DFT results

| compound | system | theory | B 2s share of the extra electron's orbital in the fragmented anion [%] | B 2p share of the extra electron's orbital in the fragmented anion [%] | F 2p share of the extra electron's orbital in the fragmented anion [%] | O 2p share of the extra electron's orbital in the fragmented anion [%] | share of the extra electron's orbital in the fragmented anion that lies outside the free atoms' occupied shells [%] | root-mean-square radius of the extra electron's orbital in the fragmented anion [Å] |
|---|---|---|---|---|---|---|---|---|
| gaseous BF2(OH2) | name: aquadifluoroboron | ωB97M-V//ωB97X-D3(BJ) | 48 | 20 | 11 | 6 | 10 | 1.6 |